Simulation summary

CHGNet 0.3.0 (machine-learned potential) run on cubic tetranickel nitride (space group Pm-3m), -1.2% biaxial strain in the (001) plane finished: energy relative to the unstrained cell = 2.483 meV/atom, mean in-plane stress, positive in tension = -3.775 GPa
r2SCAN+D3(BJ) run on monoclinic Mo3SSe4Te (space group Cm), -3.6% biaxial strain in the (100) plane, other dimensions held (remark: doubtful: two programs disagree under rVV10) finished: energy relative to the unstrained cell = 30.93 meV/atom
MACE-MPA-0 (machine-learned potential) run on tetragonal Au2Cu2SnSb (space group I4mm), -2% biaxial strain in the (001) plane finished: energy relative to the unstrained cell = 3.896 meV/atom, mean in-plane stress, positive in tension = -1.680 GPa
Stillinger-Weber (force field) run on trigonal zinc monosulfide (space group P3m1), +0.8% biaxial strain in the (0001) plane finished: energy relative to the unstrained cell = 0.735 meV/atom, mean in-plane stress, positive in tension = 0.737 GPa
vdW-DF run on Ruddlesden-Popper Ba2ZrO4, +1% uniaxial strain along [100] finished: energy relative to the unstrained cell = 0.924 meV/atom, uniaxial stress, positive in tension = 1.632 GPa
PET-MAD-S 1.6 (machine-learned potential) run on monoclinic trilithium tantalate (space group C2/m), -3% biaxial strain in the (001) plane, other dimensions held finished: energy relative to the unstrained cell = 14.97 meV/atom, mean in-plane stress, positive in tension = -9.192 GPa
PET-OMat-S+D3(BJ) (machine-learned potential) run on tetragonal ordered Mg0.4Cd0.6Se (space group I-4m2), +1% biaxial strain in the (001) plane finished: energy relative to the unstrained cell = 0.662 meV/atom, mean in-plane stress, positive in tension = 0.385 GPa
r2SCAN+SOC run on hexagonal lanthanum indium oxide (space group P6_3/mmc), -1% uniaxial strain along [11-20] finished: energy relative to the unstrained cell = 0.669 meV/atom, uniaxial stress, positive in tension = -1.364 GPa
DFT (PBEsol) run on tetragonal BeHgS2 (space group P-4m2), -2.25% uniaxial strain along [001], other dimensions held finished: energy relative to the unstrained cell = 3.855 meV/atom, uniaxial stress, positive in tension = -2.761 GPa
SevenNet-l3i5 (machine-learned potential) run on 15R-carborundum, -0.8% uniaxial strain along [11-20] finished: energy relative to the unstrained cell = 0.695 meV/atom, uniaxial stress, positive in tension = -2.637 GPa
DFT-LDA run on In4Al2AsSb5 (space group P3m1), +2% biaxial strain in the (0001) plane finished: energy relative to the unstrained cell = 8.017 meV/atom, mean in-plane stress, positive in tension = 1.989 GPa
PET-OMAD-S+D3(BJ) (machine-learned potential) run on cubic AlB3N4 (space group P-43m), -1.5% uniaxial strain along [110] finished: energy relative to the unstrained cell = 2.943 meV/atom, uniaxial stress, positive in tension = -9.402 GPa
r2SCAN meta-GGA run on tetragonal CdZn2S3 (space group I-4m2), +3% biaxial strain in the (001) plane, other dimensions held finished: energy relative to the unstrained cell = 16.32 meV/atom, mean in-plane stress, positive in tension = 4.028 GPa
DFT (PBEsol) run on BeO (space group I4/m), +4.5% biaxial strain in the (001) plane finished: energy relative to the unstrained cell = 35.01 meV/atom, mean in-plane stress, positive in tension = 14.79 GPa
DFT (PBEsol) run on half-Heusler ZrPtSn, +1.5% uniaxial strain along [001] finished: energy relative to the unstrained cell = 2.141 meV/atom, uniaxial stress, positive in tension = 2.292 GPa
SevenNet-l3i5+D3(BJ) (machine-learned potential) run on Cu2ZnGeS3Te (space group Cm), +4.5% shear strain between [001] and [010] finished: energy relative to the unstrained cell = 2.821 meV/atom, shear stress = 1.007 GPa